wurtzite AlN (P63mc), Hf on Al's site next to Mg on Al's site, charge +1, spin 1/2, about Cs symmetry, nucleus: N with 3 Al at 1.91 Å and 1 Mg at 2.18 Å, with the most spin by r2SCAN on HSE06 geometries (remark: in a test radical the isotropic part was over 25% off the all-electron value) -> isotropic part of the nitrogen-14 hyperfine tensor 30.4 MHz, axial part b of the ¹⁴N hyperfine interaction (A∥ = a_iso + 2b) 26.1 MHz